Formula & Symmetry & System & observed & Functional & Result \\
\hline
Bi$_2$Si$_2$O$_7$ & Fd-3m & - & - & r2SCANh & calculated smallest direct gap 4.559 eV \\
BaSrTi$_2$Sn$_4$O$_{12}$ & I4mm & under biaxial strain of +2% in the (001) plane & - & evGW0@r2SCAN & calculated smallest direct gap 3.708 eV \\
antifluorite Mg$_2$C & - & - & bulk modulus = 87 GPa (cubic) & vdW-DF-cx & bulk modulus B 88 GPa \\
EuMg2La & Fm-3m & - & - & PBEsol & density of states N(E) averaged over approximately E$_F$ ± 0.2 eV 1.588 states/eV per atom; average electron speed at the Fermi level 2.057 10⁵ m/s; near-E$_F$ spin polarization 35.89 %; maximum local spin moment 6.605 μB \\